Simulation summary

With DFT-r2SCAN, we obtain for Ca4AuZn3 (space group Pmm2, #25) a DOS(EF) (with SOC) of 0.67 per eV per atom.
With DFT-r2SCAN, we obtain for AcAg2HgF8 (space group P-1, #2) a DOS(EF) (with SOC) of 0.65 per eV per atom.